Formula & Symmetry & System & Method & Remark & Result \\
\hline
PtZrSe$_4$ & P-3m1 & - & LDA (VWN) & - & near-Fermi-level density of states (DOS, window half-width ≈ 0.2 eV) 0.182 states/eV per atom \\
VMnO$_2$S$_2$ & Pm & under 8 GPa pressure & PW91 & - & near-Fermi-level density of states (DOS, window half-width ≈ 0.2 eV) 0.435 states/eV per atom; electron spin polarization in an energy window around E$_F$ 44.60 %; maximum spin magnetic moment on a single atom 3.030 μB \\
TaMoN2 & P-3m1 & on the lattice of VMoN2 & DFT (LDA) & - & near-Fermi-level density of states (DOS, window half-width ≈ 0.2 eV) 0.332 states/eV per atom; average v$_F$ 6.966 10⁵ m/s \\
MnSc$_2$S$_4$Cl$_2$ & I4/mmm & +1.5% shear deformation between [110] and [001] & DFT (PBE) & - & near-Fermi-level density of states (DOS, window half-width ≈ 0.2 eV) 0.529 states/eV per atom; maximum spin magnetic moment on a single atom 3.283 μB; elastic strain energy 0.120 meV per atom; shear stress 0.117 GPa \\
full-Heusler SnVNi$_2$ & - & - & revPBE & - & near-Fermi-level density of states (DOS, window half-width ≈ 0.2 eV) 1.304 states/eV per atom; average v$_F$ 1.901 10⁵ m/s; electron spin polarization in an energy window around E$_F$ 44.70 %; maximum spin magnetic moment on a single atom 1.138 μB \\
rhombohedral Sb & - & ε$_{biax}$ = +2.25% in the (11-20) plane, all other strains zero & DFT (PBEsol) & doubtful: the k-mesh, or the interpolation on it, may be too coarse & near-Fermi-level density of states (DOS, window half-width ≈ 0.2 eV) 0.066 states/eV per atom \\
HfTiCN & P4/mmm & - & DFT (r2SCAN) & - & near-Fermi-level density of states (DOS, window half-width ≈ 0.2 eV) 0.276 states/eV per atom; average v$_F$ 7.082 10⁵ m/s \\
zinc-blende FeN & F-43m & -2.4% biaxial strain in the (001) plane & DFT (PBE) & - & near-Fermi-level density of states (DOS, window half-width ≈ 0.2 eV) 0.675 states/eV per atom; average v$_F$ 3.434 10⁵ m/s; elastic strain energy 7.548 meV per atom; ⟨σ$_∥$⟩ (tension positive) -4.833 GPa \\